Calculated properties

RhAl (Pm-3m), F trapped at a vacancy of Al, F next to 8 Rh and 6 Al by r²SCAN => shortest fluorine-rhodium distance 2.64 Å, shortest fluorine-aluminum distance 2.93 Å, F offset from the closest perfect-lattice Al position (a vacancy) 0.00 Å
F at the asymmetric 52.2° grain boundary (3 -4 0)/(2 -11 10) (Σ75) in fcc Rh, lowest-lying configuration found, 3.69 solute atoms nm⁻² by r²SCAN (remark: the solute changed the boundary's structure) => shortest fluorine-rhodium distance 2.02 Å, mean Bader charge on solute F -0.65 e, mean Voronoi cell volume of solute F 14.1 Å3